compound & space group & functional & remark & result & experiment \\
\hline
Hf2ZrNbN4 & R-3m & PET-OMat-S (machine-learned potential) & - & elastic stiffness constant C44 176.2 GPa; Poisson's ratio (Voigt–Reuss–Hill average) 0.277; longitudinal acoustic velocity (polycrystalline average) 6.335 km/s; aggregate shear-wave velocity V_S 3.517 km/s; elastic-constant Debye temperature T_D 514.8 K & - \\
alpha-TeO2 & P41212 & DFT-PBEsol & - & elastic stiffness constant C44 30.65 GPa; Poisson's ratio (Voigt–Reuss–Hill average) 0.231 & C44 = 26.68 GPa (tetragonal, single crystal, 298 K), Poisson's ratio = 0.303 (tetragonal, 293 K, Hill average from single-crystal constants, ultrasonic pulse) \\
Ti3Cu4Ge2 & P-62m & MACE-MPA-0 (machine-learned potential) & - & elastic stiffness constant C44 79.73 GPa; Poisson's ratio (Voigt–Reuss–Hill average) 0.306; longitudinal acoustic velocity (polycrystalline average) 5.598 km/s; aggregate shear-wave velocity V_S 2.959 km/s; elastic-constant Debye temperature T_D 405.8 K & - \\
Li2CdSiTe4 & I-42m & DFT-PBEsol & - & elastic stiffness constant C44 9.50 GPa; Γ-point frequency of the computational cell's topmost phonon branch 376.6 1/cm; Poisson's ratio (Voigt–Reuss–Hill average) 0.343; longitudinal acoustic velocity (polycrystalline average) 3.056 km/s; aggregate shear-wave velocity V_S 1.494 km/s; elastic-constant Debye temperature T_D 161.5 K & - \\
SrSiV2O8 & P-3 & GAM & doubtful: the cell is unstable against strain in DFT & elastic stiffness constant C44 38.16 GPa; Poisson's ratio (Voigt–Reuss–Hill average) 0.299; longitudinal acoustic velocity (polycrystalline average) 6.348 km/s; aggregate shear-wave velocity V_S 3.396 km/s; elastic-constant Debye temperature T_D 470.9 K & - \\
Ba2TaO4 & I4/mmm & SevenNet-0 (machine-learned potential) & - & elastic stiffness constant C44 31.33 GPa; Poisson's ratio (Voigt–Reuss–Hill average) 0.293; longitudinal acoustic velocity (polycrystalline average) 4.219 km/s; aggregate shear-wave velocity V_S 2.282 km/s; elastic-constant Debye temperature T_D 296.4 K & - \\
ordered Y2AgIn0.5Ga0.5 & R-3m & PET-OMAD-S (machine-learned potential) & - & elastic stiffness constant C44 23.92 GPa; Poisson's ratio (Voigt–Reuss–Hill average) 0.317; longitudinal acoustic velocity (polycrystalline average) 3.894 km/s; aggregate shear-wave velocity V_S 2.015 km/s; elastic-constant Debye temperature T_D 234.6 K & - \\
Rh3Sn4 & R-3m & SevenNet-l3i5 (machine-learned potential) & - & elastic stiffness constant C44 39.59 GPa; Poisson's ratio (Voigt–Reuss–Hill average) 0.409; longitudinal acoustic velocity (polycrystalline average) 3.959 km/s; aggregate shear-wave velocity V_S 1.554 km/s; elastic-constant Debye temperature T_D 191.2 K & - \\